Calculated properties

With r2SCAN+rVV10 with HSE06 band edges, we obtain for GaGeTe(0001) on a Mg₃BN₃(10-10) substrate a valence offset (film less substrate) of 0.503 eV and a conduction offset (film less substrate) of -1.27 eV.
With r2SCAN+rVV10 with HSE06 band edges, we obtain for CdTe(110) on an YNiBi(110) substrate a valence offset (film less substrate) of -1.45 eV and a conduction offset (film less substrate) of -0.378 eV.
Calculations on NaTlO₂(10-14) on a GaAs(110) substrate with r2SCAN+rVV10 with HSE06 band edges yield a valence offset (film less substrate) of -2.18 eV and a conduction offset (film less substrate) of -1.66 eV.
Calculations on CdTe(110) on a NaHoS₂(0001) substrate, lattice match 2 with r2SCAN+rVV10 with HSE06 band edges (remark: 4f levels left out) yield a valence offset (film less substrate) of -1.02 eV and a conduction offset (film less substrate) of -2.84 eV.